Simulation summary

tetragonal Ba1 O2 Sn1 (P4mm) by rev-vdW-DF2 -> computed band gap 0.94 eV